DFT results

Task: estimate the GGA-PBEsol result for tetragonal dichromium boride.
Answer: density of states within about 0.4 eV of the Fermi level 0.821 states/eV per atom

Task: estimate the r²SCAN result for orthorhombic Au₃Sn (space group Imm2, no. 44).
Answer: density of states within about 0.4 eV of the Fermi level 0.328 states/eV per atom

Task: estimate the r²SCAN result for PdPtSi (space group P63mc).
Answer: density of states within about 0.4 eV of the Fermi level 0.286 states/eV per atom

Q: What does DFT-LDA give for Mo2Pd3Au3 (space group Pmmm) (1 + 1 superlattice)?
A: The density of states within about 0.4 eV of the Fermi level is 1.086 states/eV per atom.

Task: estimate the r²SCAN result for tetragonal Ta₂W (space group P4/mmm, no. 123).
Answer: density of states within about 0.4 eV of the Fermi level 0.900 states/eV per atom

Task: estimate the WC result for orthorhombic Sn₂MoWO₈ (space group Pmm2, no. 25) (periodic 2/2 multilayer).
Answer: density of states within about 0.4 eV of the Fermi level 0.560 states/eV per atom

Q: What does r²SCAN give for orthorhombic ZrTaSiGe₃ (space group Pmm2, no. 25) (periodic 2/2 multilayer)?
A: The density of states within about 0.4 eV of the Fermi level is 0.475 states/eV per atom.

Task: estimate the WC result for rock-salt indium arsenide (space group Fm3̄m, no. 225).
Answer: density of states within about 0.4 eV of the Fermi level 0.536 states/eV per atom

Task: estimate the SCAN+rVV10 result for orthorhombic silver(II) fluoride (space group Immm, no. 71).
Answer: density of states within about 0.4 eV of the Fermi level 0.551 states/eV per atom

Task: estimate the LAK result for tetragonal Zr₂FeZn (space group P4/mmm, no. 123).
Answer: density of states within about 0.4 eV of the Fermi level 0.685 states/eV per atom, spin polarisation near the Fermi level -7.71 % and largest spin moment on one atom 2.187 μB

Task: estimate the r²SCAN+SOC result for orthorhombic Nb₂Al₃Pt₃ (space group Pmmn, no. 59) (periodic 2/2 multilayer).
Answer: density of states within about 0.4 eV of the Fermi level 0.606 states/eV per atom

Task: estimate the rSCAN result for tetragonal HfGaSn₂ (space group I4/mmm, no. 139).
Answer: density of states within about 0.4 eV of the Fermi level 0.559 states/eV per atom

Task: estimate the r²SCAN result for cubic TaCo₂ (space group Fd3̄m, no. 227).
Answer: density of states within about 0.4 eV of the Fermi level 1.001 states/eV per atom, spin polarisation near the Fermi level 5.70 % and largest spin moment on one atom 1.503 μB

Q: What does WC give for orthorhombic Y₆ZnCdN₂ (space group Pmma, no. 51) (periodic 2/2 multilayer)?
A: The density of states within about 0.4 eV of the Fermi level is 0.923 states/eV per atom.

Q: What does mTASK give for cubic Cu₃AsS₄ (space group P4̄3m, no. 215)?
A: The density of states within about 0.4 eV of the Fermi level is 0.276 states/eV per atom.

Q: What does mBEEF give for ZrTaV2GeSi (space group P4mm) (1 + 1 superlattice)?
A: The density of states within about 0.4 eV of the Fermi level is 0.445 states/eV per atom.

Task: estimate the optB88-vdW+SOC result for Pd2Pt2CoNi (space group P4mm) (1 + 1 superlattice).
Answer: density of states within about 0.4 eV of the Fermi level 1.284 states/eV per atom, largest spin moment on one atom 1.961 μB and largest orbital moment on one atom, in size 0.096 μB

Task: estimate the AM05 result for orthorhombic Zr₂InAl (space group Cmmm, no. 65).
Answer: density of states within about 0.4 eV of the Fermi level 0.725 states/eV per atom

Q: What does r²SCAN+D3(BJ) give for 1T-NbS2 (space group P-3m1)?
A: The density of states within about 0.4 eV of the Fermi level is 0.520 states/eV per atom.

Q: What does r²SCAN give for tetragonal NbWGa (space group I4mm, no. 107)?
A: The density of states within about 0.4 eV of the Fermi level is 0.400 states/eV per atom.

Task: estimate the DFT-LDA result for tetragonal CuRuAl₂ (space group P4/mmm, no. 123) (periodic 1/1 multilayer).
Answer: density of states within about 0.4 eV of the Fermi level 0.299 states/eV per atom

Task: estimate the HSE result for cubic indium monosulfide (space group Fm3̄m, no. 225).
Answer: density of states within about 0.4 eV of the Fermi level 0.389 states/eV per atom

Q: What does DFT-LDA give for orthorhombic Ta₂NiRh (space group Pmm2, no. 25) (periodic 3/3 multilayer)?
A: The density of states within about 0.4 eV of the Fermi level is 0.960 states/eV per atom.

Q: What does GGA-PBEsol give for ZrTiSi (space group P4/nmm) (1 + 1 superlattice)?
A: The density of states within about 0.4 eV of the Fermi level is 0.800 states/eV per atom, the shear modulus (Hill average) is 49.08 GPa, the Young's modulus (Hill average) is 130.1 GPa, the elastic constant C11 is 150.0 GPa, the elastic constant C12 is 124.9 GPa and the elastic constant C13 is 71.91 GPa.

Q: What does r²SCAN give for Cu2Zn2Ge (space group P-3m1)?
A: The density of states within about 0.4 eV of the Fermi level is 0.226 states/eV per atom.

Q: What does GGA-PBEsol give for tetragonal TaSbRh₆ (space group P4/mmm, no. 123) (periodic 1/1 multilayer)?
A: The density of states within about 0.4 eV of the Fermi level is 0.673 states/eV per atom, the shear modulus (Hill average) is 134.4 GPa, the Young's modulus (Hill average) is 343.4 GPa, the Poisson's ratio (Hill average) is 0.278, the longitudinal speed of sound in a polycrystal is 5.772 km/s and the transverse speed of sound in a polycrystal is 3.201 km/s.

Q: What does GGA-PBEsol give for HfZrNb2 (space group Cmm2)?
A: The density of states within about 0.4 eV of the Fermi level is 1.435 states/eV per atom.

Task: estimate the HSE result for hexagonal YSiGe (space group P6/mmm, no. 191) (periodic 1/1 multilayer).
Answer: density of states within about 0.4 eV of the Fermi level 0.407 states/eV per atom

Q: What does GGA-PBEsol give for TiWMn (space group I4mm)?
A: The density of states within about 0.4 eV of the Fermi level is 0.489 states/eV per atom.

Task: estimate the GGA-PBEsol result for cubic Nb₆TlIn (space group Pm3̄, no. 200) (periodic 1/1 multilayer).
Answer: density of states within about 0.4 eV of the Fermi level 1.317 states/eV per atom

Q: What does r²SCAN give for YCu3AsP (space group P-3m1) (2 + 2 superlattice)?
A: The density of states within about 0.4 eV of the Fermi level is 0.092 states/eV per atom.

Task: estimate the GGA-PBEsol result for monoclinic PdAgAuSe (space group C2/m, no. 12) (periodic 2/2 multilayer).
Answer: density of states within about 0.4 eV of the Fermi level 0.315 states/eV per atom